Calculated properties

Crystal & Symmetry & System & Theory & Remark & Result \\
\hline
HfAgAu$_{3}$ & Amm2, no. 38 & - & SOGGA & - & density of states N(E) averaged over approximately E$_{F}$ ± 0.4 eV 0.424 states/eV per atom; excess enthalpy over a mechanical mixture of I4/mmm HfAu$_{4}$ and I4/mmm HfAg$_{4}$ -22.74 meV/atom \\
NbRuAl2 & P4/mmm & Cd substituting for Al, 12.5% Cd & mBEEF & - & density of states N(E) averaged over approximately E$_{F}$ ± 0.4 eV 0.544 states/eV per atom \\
TiCuGeSi & P4/nmm, no. 129 & - & DFT-PBEsol & - & density of states N(E) averaged over approximately E$_{F}$ ± 0.4 eV 0.454 states/eV per atom \\
Pd2In3 & P-3m1 & Ag substituting for In (11-fold site), 1 in 27 & DFT (r2SCAN) & - & density of states N(E) averaged over approximately E$_{F}$ ± 0.4 eV 0.257 states/eV per atom \\
Ag$_{6}$ZnGa & P4/mmm, no. 123 & neutral Zn vacancy (VZn), 32-atom cell & DFT-PBEsol & - & density of states N(E) averaged over approximately E$_{F}$ ± 0.4 eV 0.298 states/eV per atom \\
HfZrCu$_{2}$Sn$_{4}$ & P4mm, no. 99 & Y at the Zr position (YZr), 1 in 4 & SOGGA & - & density of states N(E) averaged over approximately E$_{F}$ ± 0.4 eV 0.417 states/eV per atom \\
D019 Co$_{3}$Pt & - & neutral Co vacancy (VCo), 24-atom cell & DFT (r2SCAN) & - & density of states N(E) averaged over approximately E$_{F}$ ± 0.4 eV 0.712 states/eV per atom; DOS spin polarization near E$_{F}$ -64.06 %; net spin magnetic moment per cell 35.18 μ_B; maximum local spin moment 2.107 μ_B \\
Nb$_{3}$V & Fm$\bar{3}$m, no. 225 & - & DFT-PBEsol & - & density of states N(E) averaged over approximately E$_{F}$ ± 0.4 eV 1.497 states/eV per atom \\
TaNb$_{2}$CN$_{2}$ & P3m1, no. 156 & neutral Nb vacancy (VNb) (site 1 of 4), 48-atom cell & HSE03 & - & density of states N(E) averaged over approximately E$_{F}$ ± 0.4 eV 0.262 states/eV per atom \\
YAuSi & P31m, no. 157 & - & TM & - & density of states N(E) averaged over approximately E$_{F}$ ± 0.4 eV 0.216 states/eV per atom \\
Cr5Al & Cmmm & Si substituting for Al, 1 in 4 & DFT-PBEsol & doubtful: the moment doesn't fit the electron count, so bands are partly filled on this k-mesh & density of states N(E) averaged over approximately E$_{F}$ ± 0.4 eV 0.638 states/eV per atom; DOS spin polarization near E$_{F}$ 3.94 %; net spin magnetic moment per cell 9.56 μ_B; maximum local spin moment 1.425 μ_B \\
LaIr$_{3}$Zn$_{2}$ & P6/mmm, no. 191 & neutral B in an interstitial position (B$_\text{i}$), 36-atom cell & DFT (r2SCAN) & - & density of states N(E) averaged over approximately E$_{F}$ ± 0.4 eV 0.647 states/eV per atom \\
La$_{4}$AuAg$_{2}$In & R$\bar{3}$m, no. 166 & Sn at the In position (SnIn), 1 in 4 & DFT (r2SCAN) & - & density of states N(E) averaged over approximately E$_{F}$ ± 0.4 eV 0.866 states/eV per atom \\
VMo5Ge2 & P-4m2 & neutral O interstitial, 32-atom cell & BEEF-vdW & - & density of states N(E) averaged over approximately E$_{F}$ ± 0.4 eV 0.533 states/eV per atom \\
TaPd$_{6}$Al & P4/mmm, no. 123 & neutral O in an interstitial position (O$_\text{i}$), 32-atom cell & DFT-PBEsol & - & density of states N(E) averaged over approximately E$_{F}$ ± 0.4 eV 0.328 states/eV per atom \\
TiNbAlN & P$\bar{6}$m2, no. 187 & neutral Al vacancy (VAl) (next to 6 Al and 6 Nb), 32-atom cell & DFT (r2SCAN) & - & density of states N(E) averaged over approximately E$_{F}$ ± 0.4 eV 0.469 states/eV per atom \\